Simulation summary

r2SCAN+rVV10 gives a substrate-free ZrO₂ film 6 cation layers thick, cut parallel to the (101) plane of the tetragonal P42/nmc crystal (indexed on a 3.6 × 3.6 × 5.2 Å cell, with 2 H2O taken up on each face, doped with 1 Sr for Zr and 1 O vacancy per 45 Å² cell, dopants in the second cation layer) (remark: this method missed its lab check; includes a lasting rearrangement of the host; includes a rearrangement of a face with the dopants in the middle) a segregation energy from the film's middle (negative if favorable) of -0.726 eV per Sr.